When ordered Ba0.5Sr0.5ZrO3 [Amm2] ((001) plane strained biaxially by +3.6%) is calculated with SevenNet-0 (machine-learned potential), the strain energy Es is 32.09 meV atom⁻¹ and the average in-plane stress (tensile positive) is 8.995 GPa.